Computed values

Within an independent-particle absorption spectrum (r2SCAN, shifted to HSE06's gap), tetragonal zircon BiVO4 in I41/amd is found to have a spread of the absorption onset energy E_onset between polarisations of 0.12 eV, an α(589 nm) of 0.00 per μm, a 589 nm birefringence of 0.289 and a theoretical blueshift of the optical absorption onset from the electronic band gap of 0.00 eV.
CaY2Zn4Ge2 in P-3m1 was studied in r2SCAN, where its theoretical E_gap equals 0.00 eV.
Sb2As2Se5I2 in C2 was studied in HSE06, where its theoretical direct band gap equals 1.60 eV.
NaSbSe2 in Cc was studied in r2SCAN+rVV10, where its formation energy from the elements equals -0.73 eV/atom.